r2SCAN meta-GGA run on orthorhombic NaCuFe2S4 [Pmn21, No. 31] finished: calculated band-gap energy = 0.96 eV